DFT-HSE06 gives a Ga vacancy near the interface of Al2SiO5 on GaN(0001) (6.1 Å into the GaN from interface 1, the Ga face, (0001), of GaN against Al2SiO5, at a site bonded to 4 N) (remark: one site in one model; a metastable level; the defect moves or rebonds away from this site; a broken-symmetry spin state; this method missed its lab check) a +2/+1 trap level above the GaN valence band edge of 0.97 eV, a distance below the GaN CBM of the Fermi level at which charge states +2 and +1 have equal formation energy of 2.24 eV, a thermodynamic transition level ε(+2/+1) relative to the valence band maximum of amorphous Al2SiO5 of 1.75 eV and a CTL (+2/+1) depth below the a-Al2SiO5 CBM of 3.96 eV. DFT-r2SCAN gives interstitial W diffusion in titanium disilicide (Cmcm) (axes a < c < b) a QTAIM charge of W in the ground-state configuration of -1.18 e, a m_W, lowest-energy state of 0 μ_B, a ground-state relaxation volume of 34.4 Å^3, a d_min(W-Si) in the lowest-energy configuration of 2.28 Å and a d_min(W-Ti) in the lowest-energy configuration of 2.66 Å. r²SCAN+rVV10 predicts that the reaction O-H* + GaMe3 → O-GaMe2* + CH4 (first ligand exchange) on hydroxylated anatase-phase TiO2 (001), terminal OH site density 4.7 per nm² (1.28 nm² cell) has a d(Ga-O) of the new bond, product of 1.87 Å. DFT-HSE06 gives a nearest-neighbor La_Hf–Nb_Hf pair in monoclinic hafnium oxide (charge -1, spin 1/2, about C1 symmetry, nucleus: O with 1 Nb at 2.04 Å and 2 Hf at 2.07 to 2.12 Å, 2.04 Å from the atom with the most spin) a ¹⁷O A-tensor eigenvalue of smallest magnitude of -4.54 MHz, an intermediate-magnitude principal value of the ¹⁷O hyperfine tensor of 6.20 MHz, a principal component of A(¹⁷O) with the largest absolute value of 8.16 MHz and a core-polarization contribution to the ¹⁷O isotropic hyperfine coupling constant of 1.25 MHz. rev-vdW-DF2 predicts that HI* → H* + I* on CH2CHCH2-precovered Rh(111) (3.0 CH2CHCH2/nm²) (1.01 nm² cell) (remark: not checked against measurements; an adsorbed state may be short-lived) has an energy of reaction with all species adsorbed separately of -2.03 eV. collision-limit rate theory on ωB97M-V//ωB97X-D3(BJ) predicts that TiH2I2 + H2 → TiH3I + HI (gas-phase protonolysis) (remark: this method missed its lab check on rates; no saddle was found, and the real rate may be far lower) has a log10 P_rxn per collision (upper limit, 100 °C, high-P limit) of -23.8, a log10 P_rxn per collision (upper limit, 200 °C, high-P limit) of -18.6, a log10 P_rxn per collision (upper limit, 300 °C, high-P limit) of -15.3 and a log10 P_rxn per collision (upper limit, 400 °C, high-P limit) of -13.0. HSE06-D3(BJ)//r²SCAN+rVV10 gives the etch step (*Ge)2(*SiH)Ge(OH) + H2O(g) + H2O(g) → (*Ge)(*SiH)Ge(OH)2 + *GeH + H2O(g) (H2O breaking the Ge-Ge back bond, with a second H2O as the proton's relay) on Si0.5Ge0.5(100)-(2×1):H (one H per dimer atom) (1.22 nm² cell) (remark: its k-points omit Γ, so the gap may be too wide; one random arrangement of the alloy) a calculated electronic band gap of the thin slab prior to the step, with surface states included of 2.03 eV, a pre-reaction highest occupied energy level of the slab with respect to vacuum of -5.42 eV, a lowest unoccupied level of the slab relative to the vacuum level before reaction of -3.39 eV, a calculated gap between the highest occupied and lowest unoccupied levels of the thin slab at the TS, including surface states of 1.96 eV, a calculated HOMO–LUMO gap of the thin slab after the step (including surface states, any gaseous product removed) of 2.16 eV and a slab HOMO energy vs. vacuum after reaction, with any gas-phase product removed of -5.28 eV. ωB97M-V/C-PCM//B3LYP-D4 with no outer waters gives the aqueous equilibrium [Co(C2O4)(H2O)4]⁺ + C2O4²⁻ ⇌ [Co(C2O4)2(H2O)2]⁻ + 2 H2O (ligand, in any protonation state: oxalate) (remark: the same calculation in ωB97M-V/SMD missed its lab check) a log₁₀ K_bind (25 °C) of 32.3.